C5H13ClN2O2 in P21 | r²SCAN+rVV10 | formation energy from the elements -0.48 eV per atom
KEuGeS4 in P21 | r²SCAN+rVV10 | g(E_F) 0.34 per eV per atom